DFT results

[WC] HfZr2O6 (C2) (remark: doubtful): harmonic mean of the directional hole effective masses = 1.940 m_e
[GGA-PBEsol] MgZn5Al4N8 (C2): harmonic mean of the directional hole effective masses = 1.284 m_e